First-principles data

r²SCAN gives copper nickel palladium selenide (CuNiPdSe4) (No. 74) a magnetic moment at the Ni site of 0.84 μB and a magnetic moment at the Pd site of 0.04 μB.

r²SCAN gives NbNi9Cu2 intermetallic (No. 123) a magnetic moment at the Nb site of -0.06 μB and a magnetic moment at the Cu site of 0.05 μB.

r2SCAN+rVV10 predicts that Rb4Pu3ZrSe8 (R-3m) has a magnetic moment at the Pu site of 4.98 μB and a magnetic moment at the Zr site of 0.20 μB.

r²SCAN predicts that iron iridium germanide (Fe14IrGe) (No. 65) has a magnetic moment at the Ir site of 0.80 μB and a magnetic moment at the Ge site of -0.09 μB.

r²SCAN predicts that FeRhPt intermetallic (No. 63) has a magnetic moment at the Fe site of 3.41 μB, a magnetic moment at the Rh site of 0.71 μB and a magnetic moment at the Pt site of 0.28 μB.

r²SCAN predicts that scandium cobalt nickel silicide (ScCoNiSi2) (No. 119) has a magnetic moment at the Sc site of 0.06 μB, a magnetic moment at the Co site of 0.90 μB and a magnetic moment at the Ni site of 0.25 μB.

r²SCAN predicts that RaGdSi4N7 (No. 186) has a magnetic moment at the Gd site of 6.87 μB.

r2SCAN+U gives TlUBr4 (C2/c) a magnetic moment at the U site of 2.71 μB.